Q: What does r2SCAN+rVV10 with HSE06 band edges give for Ni substituting for Bi in Bi2SSe2 (space group Pnma, orthorhombic) (growth environment most conducive to this defect, lattice site 4c (0.01, 0.25, 0.17)) (remark: further charges may be stable)?
A: The formation energy with Fermi level at valence band top (charge -3) is 4.88 eV.

Task: estimate the HSE06 hybrid DFT result for N on S's site in LaAg3P2S8 (space group C2/c) (site 8f at 0.14 0.25 0.31).
Answer: transition level above valence band (0/-1) 0.47 eV and transition level below conduction band (0/-1) 2.57 eV